Computed values

At the PBE level, K2MoCl6 [Fm-3m] (+2.25% biaxial strain in the (111) plane, other dimensions held) shows a calculated energy gap of 0.00 eV.

According to PBEsol+D3, GaAlN2 (gallium aluminum nitride) [#156] has a calculated energy gap of 2.94 eV.

According to optB86b-vdW, HfMoCN [P3m1] (-3.6% biaxial strain in the (0001) plane, other dimensions held) has a calculated energy gap of 0.00 eV.

According to r2SCAN+rVV10, Ge3C [C2/m] has a calculated energy gap of 0.00 eV.

At the rev-vdW-DF2 level, LaTaP2Br2 [#166] (on the lattice of LaTaP2Cl2) shows a calculated energy gap of 0.00 eV.

According to HSE06@PBE, NaLaPb2O6 (sodium lanthanum lead oxide) [#121] (on the lattice of NaLaSn2O6) has a calculated energy gap of 1.27 eV.

According to revPBE, magnesium oxide has a calculated energy gap of 4.91 eV. In experiments on it, the band gap is 7.7 eV (rock salt).

According to WC, the Ta-W-Al compound TaWAl [#187] has a calculated energy gap of 0.00 eV.